hydroxylated (101) face of α-cristobalite SiO$_{2}$ with 4.9 OH nm⁻² present as single silanols, band of the Mo-O stretch of O bonded to Mo (one mode per cell) at the reacting site before the step O-MoOCl3* + H → O-MoOCl2* + HCl (earlier: MoOCl4 binds at O-H and loses Cl as HCl), 1.6 nm² cell | r2SCAN+rVV10 (remark: such values missed their lab check in r2SCAN+rVV10) | harmonic wavenumber: 1057 cm-1 | harmonic wavenumber with D in place of H: 1057 cm-1